* PbHB2O4F (P1): r²SCAN+rVV10 calculated E_gap 4.74 eV
* monoclinic LuN6ScW2 (Cm): r²SCAN+rVV10 calculated E_gap 1.82 eV